Relaxed structures from a DFT study of Ge on Si's site at the C core of the Frank partial of vacancy type in SiC (P63mc)

They can include metastable forms and reference structures, such as a clean host or a free molecule. Learned potentials proposed many of the starting structures, and made any amorphous part.

The defect in the dipole's cell (C360GeSi359), relaxed in r2SCAN:
720
Lattice="15.9459 -19.0004 0.0069 16.0182 19.0004 0.1043 0 0 12.3107" pbc="T T T"
Si 19.473 -8.435 0.049
C 21.252 -8.997 0.052
C 14.197 -6.488 0.05
C 19.481 -6.547 0.072
Si 15.983 -5.93 0.069
Si 21.236 -5.867 0.075
C 16.033 -4.059 0.106
C 21.254 -4 0.095
C 10.719 -3.71 0.074
Si 17.796 -3.438 0.111
Si 12.556 -3.337 0.107
C 8.99 2.863 0.12
Si 21.249 3.991 0.147
C 10.689 5.603 0.117
Si 7.116 5.746 0.067
C 16.011 5.93 0.124
C 21.276 5.852 0.107
Si 12.458 6.374 0.12
Si 17.771 6.571 0.116
C 7.126 7.654 0.065
C 12.468 8.252 0.097
C 17.768 8.463 0.092
Si 10.659 8.68 0.087
Si 15.991 9.078 0.092
C 10.662 10.561 0.066
C 17.875 -1.565 0.151
C 12.696 -1.511 0.189
Si 10.985 -0.871 0.237
Si 16.135 -0.935 0.162
Si 21.36 -0.914 0.152
C 16.128 0.93 0.195
Si 14.393 1.55 0.21
Si 19.541 1.551 0.224
C 14.296 3.409 0.164
C 19.494 3.422 0.157
Si 10.735 3.744 0.155
Si 16.033 4.056 0.154
C 11.047 0.918 0.296
C 21.277 0.915 0.305
Si 9.226 1.022 0.399
Si 6.354 0.233 1.221
C 4.491 -0.356 1.343
C 25.257 0.461 1.345
C 8 -3.317 1.415
C 2.625 -2.9 1.443
Si 4.455 -2.305 1.417
Si 0.786 0.325 1.423
C 16.78 -16.752 1.467
C 18.616 -14.2 1.519
C 13.232 -14.037 1.499
Si 15.03 -13.488 1.512
Si 20.404 -13.517 1.547
C 15.041 -11.57 1.542
C 9.73 -11.097 1.518
Si 13.286 -10.822 1.536
C 7.944 -8.387 1.502
Si 11.515 -8.147 1.539
C 6.165 -5.673 1.476
Si 7.971 -5.224 1.464
Si 24.228 -1.104 1.539
C 30.889 -0.306 1.535
Si 27.184 0.532 1.477
C 6.348 2.287 1.478
Si 2.662 2.878 1.468
C 20.4 -11.588 1.574
Si 18.607 -10.996 1.561
C 18.598 -9.096 1.581
C 13.267 -8.93 1.555
C 23.924 -8.749 1.601
Si 16.83 -8.457 1.577
Si 22.118 -8.307 1.596
C 16.845 -6.568 1.604
C 22.118 -6.438 1.611
C 11.523 -6.266 1.558
Si 18.611 -5.937 1.614
Si 13.342 -5.832 1.592
Si 23.865 -5.713 1.601
C 18.648 -4.064 1.643
C 13.404 -3.983 1.641
C 23.844 -3.892 1.598
Si 20.398 -3.405 1.642
Si 9.82 -3.011 1.613
Si 25.496 -2.978 1.592
C 29.107 -2.933 1.566
C 27.364 2.521 1.561
Si 29.186 3.027 1.573
Si 8.038 3.306 1.632
Si 23.877 3.801 1.577
C 8.028 5.217 1.618
C 23.932 5.648 1.588
Si 25.754 6.005 1.6
Si 9.776 6.096 1.647
Si 20.415 6.509 1.644
C 9.796 7.98 1.629
Si 7.981 8.373 1.606
C 15.123 8.422 1.635
C 20.417 8.392 1.622
Si 23.994 8.724 1.608
Si 13.329 8.94 1.632
Si 18.655 9.078 1.625
C 13.318 10.84 1.608
C 18.641 10.977 1.606
Si 11.51 11.297 1.602
Si 22.202 11.417 1.602
Si 16.857 11.634 1.604
C 11.494 13.213 1.589
C 16.839 13.556 1.582
Si 13.215 14.087 1.581
Si 18.637 14.175 1.576
Si 14.968 16.755 1.554
Si 15.186 -3.418 1.651
C 15.28 -1.554 1.699
C 20.492 -1.544 1.684
Si 13.553 -0.916 1.726
Si 18.733 -0.937 1.695
Si 16.961 1.562 1.733
C 11.681 3.32 1.706
C 16.897 3.438 1.697
C 22.093 3.36 1.691
Si 13.412 3.989 1.698
Si 18.642 4.056 1.692
C 13.372 5.84 1.664
C 18.641 5.932 1.659
Si 15.126 6.536 1.659
C 9.953 -1.18 1.805
C 13.571 0.926 1.758
C 18.698 0.927 1.753
Si 11.831 1.506 1.809
Si 22.168 1.514 1.883
C 8.766 -0.068 2.046
C 7.282 -0.557 2.608
Si 24.478 1.276 2.831
Si 7.181 -2.51 2.901
Si 3.563 0.306 2.915
C 14.038 -16.691 3.003
Si 15.871 -16.097 3.012
C 15.912 -14.172 3.046
Si 12.381 -13.297 3.043
Si 8.847 -7.849 3.04
C 8.835 -5.95 3.019
Si 5.312 -4.946 3.007
C 5.344 -3.002 2.967
C 1.715 -0.324 2.952
C 28.056 -0.27 3.039
C 3.584 2.238 2.998
Si 5.402 2.909 3.025
Si 17.711 -13.556 3.061
C 17.716 -11.637 3.093
C 12.383 -11.383 3.07
Si 15.942 -10.969 3.086
Si 21.263 -10.885 3.121
Si 10.637 -10.568 3.06
C 15.936 -9.074 3.108
C 21.252 -8.997 3.129
C 10.601 -8.677 3.071
Si 14.179 -8.366 3.101
Si 19.473 -8.435 3.126
Si 24.798 -8.043 3.141
C 14.199 -6.488 3.128
C 19.481 -6.547 3.15
C 24.799 -6.171 3.139
Si 15.984 -5.93 3.146
Si 10.663 -5.572 3.095
Si 26.52 -5.269 3.134
C 10.713 -3.708 3.146
Si 22.991 -3.318 3.136
C 26.492 -3.338 3.128
Si 28.155 -2.334 3.099
C 23.156 -1.421 3.11
Si 29.957 0.356 3.071
C 24.698 3.094 3.094
Si 26.543 3.326 3.11
C 5.381 4.872 3.079
C 26.601 5.248 3.135
Si 7.116 5.746 3.144
Si 23.074 6.33 3.139
C 7.126 7.653 3.142
C 23.076 8.204 3.145
C 10.662 10.561 3.143
C 21.304 10.848 3.143
C 15.973 10.981 3.147
Si 14.173 11.552 3.143
Si 19.538 11.588 3.141
C 14.146 13.494 3.122
C 19.527 13.508 3.119
Si 15.927 14.188 3.117
C 15.9 16.118 3.095
Si 17.725 16.751 3.083
Si 21.236 -5.867 3.153
C 16.035 -4.059 3.183
C 21.253 -4 3.173
Si 17.797 -3.438 3.189
Si 12.553 -3.336 3.182
C 17.876 -1.565 3.229
Si 16.136 -0.935 3.24
Si 21.36 -0.914 3.229
C 8.99 2.863 3.197
C 14.296 3.409 3.242
C 19.493 3.422 3.235
Si 10.735 3.744 3.233
Si 21.249 3.991 3.225
Si 16.034 4.056 3.232
C 10.689 5.603 3.195
C 16.011 5.93 3.202
C 21.276 5.852 3.184
Si 12.458 6.374 3.198
Si 17.771 6.571 3.194
C 12.467 8.252 3.175
C 17.768 8.464 3.169
Si 10.659 8.68 3.165
Si 21.321 8.957 3.156
Si 15.991 9.078 3.169
C 12.694 -1.511 3.266
Si 10.983 -0.87 3.315
C 16.128 0.93 3.272
Si 14.393 1.55 3.287
Si 19.541 1.551 3.301
C 11.046 0.918 3.373
C 21.277 0.915 3.383
Si 9.225 1.024 3.476
Si 6.353 0.232 4.298
C 4.49 -0.356 4.42
C 25.257 0.461 4.422
C 16.779 -16.752 4.545
Si 7.971 -5.223 4.538
C 8 -3.317 4.476
C 2.625 -2.901 4.52
Si 4.454 -2.305 4.494
Si 0.785 0.325 4.5
Si 2.661 2.878 4.545
C 18.616 -14.2 4.596
C 13.232 -14.037 4.577
Si 15.03 -13.488 4.589
Si 20.404 -13.516 4.624
C 15.041 -11.57 4.619
C 9.73 -11.097 4.595
Si 18.607 -10.996 4.639
Si 13.286 -10.822 4.613
C 13.267 -8.93 4.632
C 7.945 -8.387 4.578
Si 11.515 -8.147 4.616
C 11.523 -6.265 4.634
C 6.165 -5.673 4.554
C 29.107 -2.933 4.643
Si 24.228 -1.104 4.617
C 30.889 -0.306 4.613
Si 27.184 0.532 4.555
C 6.347 2.287 4.556
C 27.364 2.521 4.639
Si 14.968 16.755 4.63
C 20.4 -11.587 4.651
C 18.598 -9.096 4.659
C 23.924 -8.749 4.678
Si 16.83 -8.457 4.655
Si 22.118 -8.307 4.674
C 16.845 -6.568 4.682
C 22.118 -6.439 4.688
Si 18.611 -5.937 4.692
Si 13.342 -5.832 4.669
Si 23.865 -5.713 4.678
C 18.648 -4.064 4.721
C 13.404 -3.983 4.715
C 23.844 -3.892 4.676
Si 15.186 -3.418 4.727
Si 20.398 -3.405 4.72
Si 9.819 -3.011 4.686
Si 25.496 -2.978 4.67
Si 29.186 3.027 4.651
Si 8.038 3.307 4.71
Si 23.878 3.801 4.655
C 8.028 5.218 4.696
C 23.932 5.648 4.666
C 13.372 5.84 4.741
C 18.641 5.932 4.736
Si 25.754 6.005 4.678
Si 9.776 6.096 4.725
Si 15.126 6.536 4.737
Si 20.415 6.509 4.721
C 9.796 7.98 4.706
Si 7.981 8.373 4.683
C 15.123 8.422 4.712
C 20.417 8.392 4.699
Si 23.994 8.724 4.685
Si 13.329 8.94 4.709
Si 18.655 9.078 4.703
C 13.318 10.84 4.685
C 18.641 10.977 4.684
Si 11.51 11.297 4.679
Si 22.202 11.417 4.679
Si 16.857 11.633 4.681
C 11.494 13.213 4.666
C 16.839 13.556 4.66
Si 13.215 14.087 4.658
Si 18.637 14.174 4.653
C 15.28 -1.554 4.777
C 20.492 -1.545 4.762
Si 13.553 -0.915 4.803
Si 18.733 -0.937 4.772
C 13.572 0.926 4.835
C 18.698 0.927 4.83
Si 16.961 1.562 4.811
C 11.681 3.32 4.784
C 16.897 3.438 4.775
C 22.093 3.36 4.768
Si 13.412 3.989 4.775
Si 18.642 4.056 4.769
C 9.951 -1.179 4.883
Si 11.832 1.506 4.886
Si 22.168 1.514 4.961
C 8.765 -0.066 5.124
C 7.281 -0.557 5.686
Si 24.478 1.276 5.908
C 5.345 -3.002 6.045
Si 7.182 -2.512 5.966
C 1.713 -0.324 6.029
Si 3.56 0.306 5.991
C 14.039 -16.691 6.081
Si 15.871 -16.097 6.089
C 15.912 -14.172 6.123
Si 17.711 -13.556 6.139
Si 12.381 -13.297 6.121
C 12.383 -11.383 6.147
Si 10.637 -10.568 6.137
C 10.601 -8.678 6.148
Si 8.849 -7.85 6.116
C 8.836 -5.954 6.092
Si 5.312 -4.946 6.085
C 28.056 -0.27 6.116
Si 29.957 0.356 6.149
C 3.583 2.238 6.075
Si 5.4 2.915 6.1
C 17.716 -11.637 6.17
Si 15.942 -10.969 6.164
Si 21.263 -10.885 6.199
C 15.936 -9.074 6.186
C 21.252 -8.997 6.207
Si 14.179 -8.366 6.179
Si 19.473 -8.435 6.204
Si 24.798 -8.043 6.218
C 14.198 -6.488 6.206
C 19.481 -6.547 6.228
C 24.799 -6.171 6.216
Si 15.983 -5.93 6.224
Si 21.236 -5.867 6.23
Si 10.664 -5.572 6.171
Si 26.52 -5.27 6.212
C 10.72 -3.708 6.218
Si 22.991 -3.318 6.214
C 26.492 -3.339 6.205
Si 28.156 -2.334 6.177
C 23.156 -1.421 6.188
C 24.698 3.094 6.172
Si 26.543 3.326 6.188
C 5.38 4.874 6.155
C 26.601 5.248 6.212
Si 7.116 5.746 6.221
Si 23.074 6.331 6.217
C 7.126 7.654 6.22
C 23.076 8.205 6.223
C 17.768 8.463 6.246
Si 10.659 8.68 6.242
Si 21.321 8.957 6.233
Si 15.991 9.078 6.246
C 10.662 10.561 6.221
C 21.304 10.848 6.221
C 15.973 10.981 6.224
Si 14.173 11.551 6.22
Si 19.537 11.587 6.219
C 14.145 13.493 6.2
C 19.527 13.508 6.197
Si 15.925 14.188 6.194
C 15.897 16.117 6.171
Si 17.72 16.751 6.158
C 16.033 -4.059 6.261
C 21.254 -4 6.25
Si 17.797 -3.438 6.266
Si 12.556 -3.336 6.257
C 17.875 -1.565 6.307
C 12.694 -1.511 6.343
Si 16.135 -0.935 6.317
Si 21.36 -0.914 6.307
C 16.128 0.93 6.35
C 8.99 2.866 6.274
C 14.295 3.409 6.319
C 19.493 3.422 6.313
Si 10.735 3.746 6.31
Si 21.249 3.991 6.303
Si 16.033 4.056 6.31
C 10.689 5.604 6.272
C 16.011 5.929 6.28
C 21.276 5.852 6.262
Si 12.458 6.374 6.275
Si 17.77 6.571 6.271
C 12.468 8.252 6.253
Si 10.982 -0.87 6.393
C 11.048 0.918 6.45
Si 14.392 1.55 6.364
Si 19.541 1.551 6.379
C 21.277 0.916 6.46
Si 9.229 1.028 6.553
Si 6.34 0.252 7.364
C 8.025 -3.336 7.51
C 4.486 -0.357 7.497
C 25.257 0.46 7.5
C 16.78 -16.753 7.623
C 6.163 -5.672 7.632
Si 7.973 -5.23 7.61
C 2.615 -2.902 7.594
Si 4.44 -2.309 7.567
Si 0.785 0.324 7.578
Si 27.184 0.531 7.633
C 6.343 2.296 7.628
Si 2.661 2.878 7.623
C 18.616 -14.2 7.674
C 13.232 -14.037 7.654
Si 15.03 -13.488 7.667
Si 20.404 -13.517 7.702
C 15.041 -11.57 7.697
C 20.4 -11.588 7.729
C 9.73 -11.097 7.673
Si 18.607 -10.996 7.717
Si 13.286 -10.822 7.691
C 18.598 -9.096 7.736
C 13.266 -8.93 7.71
Si 16.83 -8.457 7.732
C 7.945 -8.385 7.656
Si 11.514 -8.146 7.693
C 11.521 -6.264 7.712
Si 13.341 -5.832 7.747
Si 25.497 -2.978 7.747
C 29.107 -2.934 7.721
Si 24.228 -1.104 7.694
C 30.889 -0.306 7.691
C 27.364 2.521 7.716
Si 29.186 3.027 7.729
Si 23.877 3.801 7.732
C 23.933 5.648 7.743
C 11.494 13.213 7.744
C 16.837 13.555 7.737
Si 13.215 14.087 7.736
Si 18.633 14.172 7.73
Si 14.968 16.755 7.708
C 23.924 -8.749 7.756
Si 22.118 -8.307 7.751
C 16.845 -6.568 7.76
C 22.118 -6.439 7.766
Si 18.611 -5.937 7.77
Si 23.865 -5.713 7.756
C 18.648 -4.064 7.799
C 13.401 -3.983 7.794
C 23.844 -3.892 7.753
Si 15.185 -3.418 7.806
Si 20.398 -3.405 7.798
Si 9.828 -3.011 7.755
C 20.492 -1.544 7.84
Si 8.038 3.309 7.786
C 22.093 3.36 7.846
Si 18.642 4.056 7.847
C 8.028 5.218 7.773
C 13.372 5.84 7.819
C 18.641 5.932 7.814
Si 25.754 6.005 7.756
Si 9.776 6.096 7.802
Si 15.126 6.536 7.814
Si 20.415 6.509 7.799
C 9.796 7.98 7.784
Si 7.981 8.373 7.761
C 15.123 8.422 7.79
C 20.417 8.391 7.776
Si 23.994 8.725 7.763
Si 13.329 8.94 7.787
Si 18.654 9.077 7.78
C 13.318 10.84 7.763
C 18.639 10.975 7.76
Si 11.51 11.297 7.757
Si 22.202 11.417 7.757
Si 16.856 11.632 7.759
C 15.28 -1.554 7.854
Si 13.553 -0.915 7.88
Si 18.733 -0.937 7.85
C 13.572 0.926 7.913
C 18.698 0.927 7.908
Si 16.961 1.562 7.888
C 11.681 3.321 7.862
C 16.897 3.438 7.852
Si 13.412 3.989 7.853
C 9.946 -1.176 7.962
Si 11.832 1.507 7.964
Si 22.168 1.514 8.038
C 8.77 -0.042 8.197
C 7.284 -0.474 8.764
Si 24.478 1.276 8.986
C 5.282 -3.023 9.122
Ge 7.184 -2.488 9.067
C 1.715 -0.324 9.107
Si 3.563 0.306 9.071
C 14.039 -16.691 9.158
Si 15.871 -16.098 9.167
C 15.912 -14.172 9.201
Si 17.711 -13.556 9.217
Si 12.381 -13.296 9.198
C 17.716 -11.637 9.248
C 12.383 -11.383 9.225
Si 15.942 -10.969 9.242
Si 10.637 -10.568 9.215
C 10.601 -8.676 9.226
Si 8.847 -7.848 9.195
C 8.833 -5.948 9.174
Si 10.662 -5.571 9.25
Si 5.299 -4.955 9.162
C 28.057 -0.27 9.194
Si 29.958 0.356 9.227
C 3.584 2.238 9.153
Si 5.401 2.912 9.181
C 24.698 3.094 9.249
C 5.381 4.873 9.234
Si 17.721 16.751 9.239
Si 21.263 -10.885 9.277
C 15.936 -9.074 9.264
C 21.252 -8.997 9.285
Si 14.179 -8.366 9.256
Si 19.473 -8.435 9.282
Si 24.798 -8.043 9.296
C 14.197 -6.488 9.283
C 19.481 -6.547 9.305
C 24.799 -6.171 9.294
Si 15.983 -5.93 9.302
Si 21.236 -5.867 9.308
Si 26.52 -5.269 9.29
C 16.033 -4.059 9.339
C 21.253 -4 9.328
C 10.711 -3.706 9.299
Si 17.796 -3.438 9.344
Si 12.551 -3.336 9.337
Si 22.991 -3.318 9.291
C 26.492 -3.339 9.283
Si 28.156 -2.334 9.255
C 23.156 -1.421 9.266
Si 26.543 3.326 9.266
C 26.601 5.248 9.29
Si 7.116 5.746 9.3
C 21.276 5.852 9.34
Si 23.074 6.331 9.294
Si 17.77 6.571 9.349
C 7.126 7.653 9.298
C 23.076 8.205 9.301
C 12.468 8.252 9.33
C 17.768 8.463 9.324
Si 10.659 8.68 9.32
Si 21.321 8.957 9.311
Si 15.991 9.078 9.324
C 10.662 10.561 9.298
C 21.302 10.847 9.298
C 15.973 10.981 9.302
Si 14.173 11.551 9.298
Si 19.534 11.584 9.296
C 14.145 13.493 9.278
C 19.518 13.5 9.274
Si 15.925 14.187 9.273
C 15.898 16.117 9.25
C 17.875 -1.565 9.384
C 12.694 -1.51 9.42
Si 16.135 -0.935 9.395
Si 21.36 -0.914 9.385
C 16.128 0.93 9.428
Si 14.392 1.55 9.442
C 8.989 2.868 9.354
C 14.295 3.409 9.397
C 19.493 3.422 9.39
Si 10.735 3.746 9.388
Si 21.249 3.991 9.38
Si 16.033 4.056 9.387
C 10.689 5.604 9.35
C 16.011 5.929 9.357
Si 12.458 6.374 9.353
Si 10.982 -0.87 9.47
C 11.051 0.919 9.53
C 21.277 0.916 9.538
Si 19.541 1.551 9.457
Si 9.232 1.031 9.633
Si 6.359 0.252 10.457
C 4.494 -0.354 10.575
C 25.257 0.46 10.578
C 16.78 -16.753 10.7
C 13.232 -14.037 10.732
Si 15.03 -13.488 10.745
C 7.945 -8.385 10.734
C 6.162 -5.674 10.708
Si 7.973 -5.236 10.704
C 8.025 -3.346 10.7
C 2.616 -2.901 10.68
Si 4.442 -2.306 10.654
Si 0.786 0.324 10.656
Si 27.184 0.531 10.71
C 6.346 2.293 10.714
Si 2.662 2.878 10.701
C 18.616 -14.2 10.752
Si 20.404 -13.517 10.78
C 15.041 -11.569 10.775
C 20.4 -11.588 10.807
C 9.73 -11.097 10.75
Si 18.607 -10.996 10.794
Si 13.285 -10.821 10.768
C 18.598 -9.096 10.814
C 13.266 -8.93 10.787
C 23.924 -8.749 10.834
Si 16.83 -8.457 10.81
Si 22.118 -8.307 10.829
Si 11.514 -8.146 10.771
C 16.845 -6.567 10.837
C 22.118 -6.439 10.844
C 11.521 -6.264 10.79
Si 18.611 -5.937 10.847
Si 13.341 -5.831 10.825
Si 23.865 -5.713 10.834
C 23.844 -3.892 10.831
Si 25.497 -2.978 10.825
C 29.107 -2.933 10.799
Si 24.228 -1.104 10.772
C 30.889 -0.306 10.768
C 27.364 2.521 10.794
Si 29.186 3.027 10.806
Si 23.877 3.801 10.81
C 23.933 5.648 10.821
Si 25.754 6.005 10.833
Si 7.981 8.373 10.839
Si 23.994 8.725 10.841
C 13.318 10.84 10.841
C 18.64 10.975 10.84
Si 11.51 11.297 10.835
Si 22.201 11.416 10.834
Si 16.856 11.633 10.837
C 11.495 13.213 10.822
C 16.837 13.555 10.816
Si 13.215 14.087 10.813
Si 18.633 14.173 10.809
Si 14.968 16.755 10.787
C 18.648 -4.064 10.876
C 13.401 -3.982 10.872
Si 15.185 -3.418 10.883
Si 20.398 -3.405 10.875
Si 9.832 -3.014 10.854
C 15.28 -1.554 10.932
C 20.492 -1.544 10.917
Si 18.733 -0.937 10.928
Si 8.038 3.309 10.867
C 11.681 3.321 10.94
C 16.897 3.438 10.93
C 22.093 3.36 10.924
Si 13.412 3.989 10.931
Si 18.642 4.056 10.925
C 8.028 5.219 10.852
C 13.372 5.84 10.897
C 18.641 5.932 10.892
Si 9.776 6.096 10.88
Si 15.126 6.536 10.892
Si 20.415 6.509 10.877
C 9.796 7.98 10.862
C 15.123 8.422 10.868
C 20.417 8.392 10.855
Si 13.329 8.94 10.865
Si 18.654 9.077 10.859
C 9.957 -1.181 11.037
Si 13.553 -0.916 10.958
C 13.573 0.926 10.992
C 18.698 0.927 10.986
Si 11.833 1.506 11.043
Si 16.961 1.562 10.966
Si 22.168 1.515 11.116
C 8.771 -0.07 11.279
C 7.286 -0.559 11.836
Si 7.184 -2.512 12.149
Si 3.564 0.307 12.148
Si 24.478 1.276 12.064
C 14.039 -16.691 12.236
Si 15.871 -16.097 12.245
Si 5.312 -4.946 12.239
C 5.345 -3.002 12.2
C 1.715 -0.324 12.185
C 3.584 2.238 12.231
C 15.912 -14.172 12.279
Si 17.711 -13.556 12.294
Si 12.381 -13.297 12.276
C 17.716 -11.637 12.326
C 12.383 -11.383 12.303
Si 15.942 -10.969 12.319
Si 10.637 -10.568 12.293
C 15.936 -9.074 12.341
C 10.602 -8.678 12.304
Si 14.179 -8.366 12.334
Si 8.848 -7.851 12.275
C 8.836 -5.956 12.257
Si 10.664 -5.573 12.33
Si 28.156 -2.334 12.333
C 23.156 -1.421 12.343
C 28.057 -0.27 12.272
Si 29.958 0.356 12.304
Si 5.402 2.912 12.26
C 24.698 3.094 12.327
Si 26.543 3.326 12.343
C 5.381 4.873 12.313
C 15.898 16.118 12.329
Si 17.721 16.751 12.318
Si 21.263 -10.885 12.354
Si 24.798 -8.043 12.374
C 24.799 -6.171 12.372
Si 26.52 -5.27 12.367
Si 22.991 -3.318 12.369
C 26.492 -3.339 12.361
C 26.601 5.248 12.368
Si 23.074 6.331 12.372
C 23.077 8.205 12.378
Si 21.321 8.957 12.389
C 21.303 10.848 12.376
C 15.973 10.981 12.38
Si 14.173 11.551 12.376
Si 19.537 11.587 12.374
C 14.145 13.493 12.356
C 19.526 13.508 12.352
Si 15.925 14.188 12.351
